formula; symmetry; case; theory; remark; result
Ta4AlGe; I422; (100) surface, 9.4 Å film; HSE06; doubtful: it includes the strain energy of another functional's geometry; surface formation energy 2.9 J m-2
monoclinic Cu11Sb3; Pm, #6; neutral missing copper atom (site 2 of 11), supercell of 28 atoms; LDA; -; density of states N(E) averaged over approximately E_F ± 0.4 eV 0.270 states/eV per atom